Computed values

## organosilicate glass (SiCOH) in porous form (methyl:Si = 2:3, cell formula Si27C18O45H54), reaction Si-CH3 + HBr → Si-Br + CH4 of one molecule with one Si-CH3 bond, for the bond with the lowest-energy transition state found
r2SCAN+rVV10 results
remark: barely checked against measurements; the glass is a bond-switching model; probably about 0.2 eV too low, to judge by coupled cluster on molecules
activation barrier ΔE‡ referenced to the molecule's most stable precursor state at the bond: 1.66 eV

## gas-phase reaction of RhF6 with CH3CH(CH3)OH to form Rh(CH3CH(CH3)O)F5 by proton transfer and HF elimination
PW6B95-D3(BJ)//ωB97X-D3(BJ) results
remark: the same calculation in ωB97M-V missed its lab check on activation energies
transition-state enthalpy relative to the free reactants at 298 K for the quartet pathway: -49.5 kJ mol⁻¹

## m-HfO2(-111) bearing 2.3 nm⁻² terminal and 2.3 nm⁻² bridging OH, then with Br substituted for OH at 0.8 nm⁻², recoil ejection of Br from the surface, T = 0 K, cell area A = 1.31 nm², E_recoil = 5.641 eV, outward and ⊥ surface, outermost Br bound to 3 substrate Hf atoms, single trajectory
r2SCAN molecular dynamics results
ΔPE at 14.8 fs: 0.46 eV
ΔPE at 29.8 fs: 1.09 eV
ΔPE at 44.8 fs: 1.58 eV
ΔPE at 61.3 fs: 2.02 eV
ΔPE at 79.3 fs: 2.41 eV

## cubic gallium monoarsenide, Sn_Ga–Vac_As pair, charge +1, spin 1/2, about Cs symmetry, nucleus: As with 4 Ga at 2.44 to 2.48 Å, 2.48 Å from the atom with the most spin, mean of 2 alike
DFT-HSE06 results
remark: this charge is never the stable one; the sign means little, as η is near 1
⁷⁵As nuclear quadrupole coupling constant: 17.6 MHz
quadrupole asymmetry parameter: 0.92

## MgCp2 adsorbed on hydroxylated α-Al2O3(0001), with 15.3 bridging OH per nm², molecular adsorbate, areal density 0.73 nm⁻²
RPBE-D3//r2SCAN+rVV10 results
remark: not checked against measurements; partly dissociated, with a bond stretched by over 18%
adsorption energy E_ads (negative = exothermic): -1.44 eV

## zinc-blende aluminium arsenide, B_As center, charge q = 0, 2S = 2
DFT-r2SCAN results
remark: rough, as its electronic state depends on the k-points
d(B–Al) to the closest Al atom: 2.12 Å
d(B–Al) for the 2nd–4th nearest Al atoms: 2.20 Å

## alpha-gallium mononitride, Be_Ga–F_i pair, charge -1, spin 1/2, about Cs symmetry, nucleus: Ga with 4 N at 1.87 to 1.96 Å, 1.87 Å from the atom with the most spin
DD-PBE0 on HSE06 geometries results
e²qQ/h for ⁶⁹Ga: 20.7 MHz
∫(ρ↑ − ρ↓) dV over the atom's Voronoi cell: -0.004 electrons

## reaction Ru(acac)3(g) + 3 Al(C2H5)3(g) → RuAl(s) + 2 Al(C2H5)2(acac)(g) + 3/4 CHCCCH(g) + 5 C2H4(g) + 2 CO(g) + 21/4 H2(g), acac: acetylacetonate
r2SCAN+rVV10//rev-vdW-DF2 results
remark: this method missed its lab check, putting depositions too far uphill
ΔE_elec of reaction: 5.84 eV
ΔG at 200 °C with each gas at 1 bar: -2.68 eV
ΔG at 300 °C with each gas at 1 bar: -4.15 eV
ΔG at 400 °C with each gas at 1 bar: -5.62 eV

## strontium- and silicon-codoped wurtzite GaN, with 25% and 25% of cation sites occupied, respectively, zero external stress, random alloy modelled by one Ga24Sr12Si12N48 SQS
DFT-HSE06 results
remark: not checked against measurements
κ⊥ (static, perpendicular to c, fixed strain): 13.99
εzz (static, z ∥ c) at constant strain: 16.03

## amorphous gallium-zinc oxide (5:1 Ga:Zn), O atom (bonded to 3 Ga; 2.80 Å from the defect) at an O vacancy holding one H (charge -1; as H on metal; the missing O was bonded to 3 Ga; nearest metals Ga at 1.8 Å, Ga at 1.8 Å, Ga at 2.5 Å, Ga at 3.4 Å and Ga at 3.7 Å)
HSE06 on r2SCAN geometries results
remark: such values missed their lab check; a learned potential made the glass; metals trap two of the electrons
¹⁷O quadrupole coupling C_Q (eQV_zz/h): 4.97 MHz

## the reaction NbI5* → NbI4* + I* on Si-terminated NbSi2(10-12) precovered with 9.8 H per nm², 1.53 nm² cell
rev-vdW-DF2 results
remark: this method missed its lab check on clean surfaces' barriers; the surface itself rearranges; the layer rearranges into a higher form than its reference, and a lower one may exist; any barrier to entering the layer is left out
transition-state energy referenced to the vapor-phase reactant: -2.14 eV

## bare Pd(111), ordered monolayer of the carboxylic acid C7H6O2 (R-COOH → RCOO* + ½ H2, R = phenyl), 5.09 molecules per nm², 2 per cell
r2SCAN+rVV10 on rev-vdW-DF2 geometries results
remark: this kind of calculation missed its lab check; r2SCAN+rVV10's magnetism here may be an artefact; such changes were mostly too negative; without spin, though the layer may be magnetic
change in work function after coating (Δφ): -1.56 eV

## near-interface Ga vacancy with 3 added H in an amorphous SiO2/amorphous InGaZnO4 stack, at a depth of 2.6 Å in amorphous InGaZnO4 from interface 1
DFT-HSE06 results
remark: one site in one model; includes a wider rearrangement of the stack; not checked against measurements
E_bind(3 H) referenced to free atoms, positive for binding, q = +1 for both initial and final states: 12.56 eV
E_bind(3 H) referenced to free atoms, positive for binding, q = 0 for both initial and final states: 14.23 eV
EB (positive = exothermic binding) from 3 atomic H, midgap EF in a-InGaZnO4: 13.84 eV
binding energy of 3 H relative to free atoms (positive = bound), with the Fermi level at the conduction band minimum of amorphous InGaZnO4: 10.61 eV

## α-cristobalite SiO2(101) with 4.9 single silanols per nm², O atom (in C2H6O3P; bonded to P; accepting 2 H bonds from O) of the adsorbed product of the step O-H* + PO(OMe)3 → O-PO(OMe)2* + MeOH, coverage 0.61 per nm²
PBEsol ΔSCF on r2SCAN+rVV10 geometries results
remark: its lab check passed, but had no case like this; the product may have lower forms
O 1s BE (vs. E_vac of the adsorbate-free surface, one-point calibration to experiment): 537.51 eV
O 1s chemical shift referenced to the substrate's own O 1s line: -0.43 eV

## monoclinic zirconium(IV) oxide [P21/c, monoclinic], C_O center, O site in a shell of 4 Zr, mean radius 2.21 Å, charge states +1 and 0 with net moments of 1 μB and 0 μB respectively, the +1 state being metastable
DFT-HSE06 results
remark: one charge is never the lowest (negative U); the host also self-traps holes; such energies were too low in their lab check
classical (Franck-Condon) emission energy for radiative hole capture at charge 0: 1.69 eV
E_abs for hole photoemission to the valence band from q = +1 (vertical): 4.03 eV

## the gas-phase protolysis GeCl3OH + H2O → GeCl2(OH)2 + HCl
CCSD(T)//ωB97X-D3(BJ) results
remark: the same calculation in ωB97M-V missed its lab check on activation energies; its basis overbinds saddles with such heavy atoms, so the barrier is probably too low
ΔH‡(298 K) relative to separated reactants on the singlet surface: 72.3 kJ mol⁻¹